Simulation summary

At the PBEsol+DMFT level, BaSrScRuO6 (F-43m) (remark: not the ground state) shows a theoretical energy band gap of 1.03 eV.

At the PBEsol level, V2PdSi2 (No. 127) (-0.75% (001) biaxial strain) shows a theoretical energy band gap of 0.00 eV.